{"compound": "SrScGa2", "space_group": "P4/mmm", "method": "r²SCAN", "E_form [eV per atom]": -0.5}
{"compound": "Ca₃Cu₂Al₉", "space_group": "Immm", "method": "r²SCAN", "E_form [eV per atom]": -0.3}
{"compound": "SrTiAsO", "space_group": "P6₃mc", "method": "r²SCAN", "E_form [eV per atom]": -2.0}
{"compound": "ScCo₃C", "space_group": "Pm-3m", "method": "r²SCAN", "E_form [eV per atom]": -0.2}
{"compound": "NiPd₁₄Au", "space_group": "Amm2", "method": "r²SCAN", "E_form [eV per atom]": 0.0}
{"compound": "Mg₂Ni₂Cu", "space_group": "P4/mbm", "method": "r²SCAN", "E_form [eV per atom]": 0.0}
{"compound": "Rb₃YPu₂Se₆", "space_group": "C2/m", "method": "r2SCAN+rVV10", "E_form [eV per atom]": -1.9}
{"compound": "Sc₃Mg₂Cu", "space_group": "P4/mmm", "method": "r²SCAN", "E_form [eV per atom]": -0.1}
{"compound": "NaAg₂OsBr₈", "space_group": "P2/m", "method": "r2SCAN+rVV10", "E_form [eV per atom]": -0.5}
{"compound": "K5CuO2S", "space_group": "P4/mmm", "method": "r2SCAN+rVV10", "E_form [eV per atom]": -1.2}
{"compound": "Mn3Co4Ga", "space_group": "I4/mmm", "method": "r²SCAN", "E_form [eV per atom]": -0.2}
{"compound": "Y₂Ti₃Sn₄", "space_group": "Pnma", "method": "r²SCAN", "E_form [eV per atom]": -0.6}
{"compound": "Y₈NiSn₂", "space_group": "C2/m", "method": "r²SCAN", "E_form [eV per atom]": -0.4}
{"compound": "CaCuMg₁₄O₁₆", "space_group": "Pmmm", "method": "r2SCAN+U", "E_form [eV per atom]": -2.9}
{"compound": "SrLa2YCo", "space_group": "P4/mmm", "method": "r²SCAN", "E_form [eV per atom]": 0.1}
{"compound": "Li4Pa3NpSe8", "space_group": "R-3m", "method": "r²SCAN", "E_form [eV per atom]": -1.6}